Simulation summary

AlClI adsorbate on the Al/Ni-terminated NiAl(110) facet by rev-vdW-DF2 (remark: some starts fell apart, so it may be short-lived) => shortest bond from adsorbate Al to surface Ni 2.43 Å, shortest bond from adsorbate Al to surface Al 2.84 Å, shortest bond from adsorbate I to surface Al 3.05 Å, Al-Cl bond length within the adsorbate 2.14 Å, Al-I bond length within the adsorbate 2.61 Å